DFT results

formula	system	method	remark	solute binding energy relative to a substitutional site in bulk Mo, negative if bound [eV]
bcc Mo Σ13 (510)[001] symmetric tilt grain boundary containing Zn	replacing Mo at the most compressed boundary site, coverage of one solute atom per 0.76 nm²	r²SCAN	this method missed its lab check	-0.30